Computed values

DFT-r2SCAN run on Sb substituting Si at the Σ3 (111)[1-10] symmetric tilt GB in Fm3̄m fluorite NiSi2, substituting on the most open Si site, one solute atom per 0.88 nm² (remark: not checked against measurements) finished: E_seg relative to a substitutional site in bulk NiSi2 (negative if bound) = -1.89 eV